Computed values

Crystal, Symmetry, Theory, Principal component of the electric field gradient at the nickel site [×10²¹ V/m²], η_Q(Ni), Ni quadrupolar coupling constant C_Q (absolute value) [MHz], Highest NQR transition frequency for Ni [MHz], Principal component of the electric field gradient at the ruthenium site [×10²¹ V/m²], η_Q(Ru)
intermetallic Y3Ni2Ru, P4/mmm, r2SCAN, -0.60, 0.00, 2.36, 1.18, 3.70, 0.00